At the PBEsol ΔSCF on r2SCAN+rVV10 geometries level, an N atom (in C8H26N4Zr; bonded to H, 2 C and Zr; donating an H bond to O; one of 2 alike) of reacted Zr(NMe2)4 (turned into C8H26N4Zr (with H2 from the slab, on O)) on hydroxylated monoclinic HfO2 (001) facet with 7.6 μ-OH groups per nm² (surface coverage 0.95 nm⁻²) (remark: its lab check passed, but had no case like this; other products may be lower) shows an EB(N 1s) (adsorbate-free surface E_vac = 0, calibrated to one experimental line) of 404.55 eV.
At the r2SCAN ΔSCF on r2SCAN+rVV10 geometries level, a surface N atom (bonded to 3 Ga, and to Ti of the adsorbate; 0.1 Å above the adsorbate-free surface's top heavy atom) beside intact adsorbed Ti(NMe2)4 on bare, unpassivated (10-10) GaN (surface coverage 1.01 nm⁻²) (remark: its lab check passed, but had no case like this; partly dissociated, with a bond stretched by over 18%) shows an EB(N 1s) (adsorbate-free surface E_vac = 0, calibrated to one experimental line) of 401.61 eV, a N 1s core-level shift with respect to the substrate line of -0.18 eV, a N 1s CLS in the initial-state approximation, relative to the substrate peak of -0.13 eV and a ΔBE_final(N 1s) vs. substrate peak of -0.05 eV.
According to r2SCAN ΔSCF on r2SCAN+rVV10 geometries, an N atom (in C3H10NOSn; bonded to 2 C and Sn, and to Ga of the surface) of the adsorbed product of the step O-SnMe(NMe2)2* + H2O → O-SnMe(NMe2)(OH)* + HNMe2 (earlier: SnMe(NMe2)3 binds at O-H and loses NMe2 as HNMe2) on amorphous InGaZnO4 with 6.9 OH per nm² (coverage 0.86 per nm²) (remark: its lab check passed, but had no case like this; one small patch, and a learned potential made the glass; the surface is metastable, as it has a lower form; the product may have lower forms) has an EB(N 1s) (adsorbate-free surface E_vac = 0, calibrated to one experimental line) of 403.93 eV.
According to r2SCAN ΔSCF on r2SCAN+rVV10 geometries, an N atom (in a molecule with no bond to the surface; bonded to 2 H and C; accepting an H bond from O, donating an H bond to O) of intact adsorbed MeNH2 on OH-terminated α-cristobalite SiO2(101) bearing 4.9 single Si–OH groups per square nanometer (surface coverage 0.61 nm⁻²) (remark: its lab check passed, but had no case like this) has an EB(N 1s) (adsorbate-free surface E_vac = 0, calibrated to one experimental line) of 405.57 eV.
According to PBEsol ΔSCF on HSE06 geometries, an N atom (bonded to 3 Si at 1.72 to 1.75 Å; 0.0 Å from the defect's centre; 0.2 Å into the Si0.75Ge0.25 from the interface) at an N dangling bond (backed by two Si) (charge 0; spin moment 1 μB; 0.2 Å into the Si0.75Ge0.25 from the interface) in a stack of nitrided SiO2 on Si0.75Ge0.25(110) biaxially strained to Si (remark: atoms' shifts narrowly missed their lab check; one small model of the interface; the mean of any spin-split line; the defect has rebonded away from its first site) has a N 1s line position on the binding-energy scale (Si0.75Ge0.25 VBM at zero, calibrated to one measured line) of 397.61 eV.
According to PBEsol ΔSCF on r2SCAN+rVV10 geometries, a surface N atom (bonded to 3 Si; 2.1 Å below the adsorbate-free surface's top heavy atom) beside reacted AlMe3 (split into CH3Al (on N) and 2 × CH3 (on Si)) on clean β-Si3N4(10-10) surface (surface coverage 0.76 nm⁻²) (remark: its lab check passed, but had no case like this; other products may be lower) has an EB(N 1s) (adsorbate-free surface E_vac = 0, calibrated to one experimental line) of 402.91 eV and a N 1s core-level shift with respect to the substrate line of -0.75 eV.
At the RPBE ΔSCF on r2SCAN+rVV10 geometries level, an N atom (bonded to 2 C and Sn; N-C 1.44 Å, N-Sn 2.02 Å) of intact adsorbed Sn(NMe2)4 on bare, unpassivated (100) TiN (surface coverage 0.86 nm⁻²) (remark: its lab check passed, but had no case like this; at best metastable, as a reacted form is lower; the hole is probably overscreened in this small cell; a charge-transfer final state, so the main line may lie higher) shows a N 1s core-level binding energy (CLBE, Fermi-level reference, aligned to one measured peak) of 399.41 eV and a N 1s core-level shift with respect to the substrate line of 2.20 eV.
According to r2SCAN ΔSCF on r2SCAN+rVV10 geometries, an N atom (in CH6AlN2; bonded to 2 H and N; accepting an H bond from N) of the adsorbed product of the step N-AlMe2* + N2H4 → N-AlMe(NHNH2)* + CH4 (earlier: AlMe3 monomer binds at N-H and loses Me as CH4) on AlN(10-10) with one NH2 on each surface Al atom and one H on each surface N atom (surface coverage 1.08 nm⁻²) (remark: its lab check passed, but had no case like this; the product may have lower forms) has an EB(N 1s) (adsorbate-free surface E_vac = 0, calibrated to one experimental line) of 404.12 eV, a N 1s core-level shift with respect to the substrate line of 3.26 eV, a N 1s CLS in the initial-state approximation, relative to the substrate peak of 1.63 eV and a ΔBE_final(N 1s) vs. substrate peak of 1.63 eV.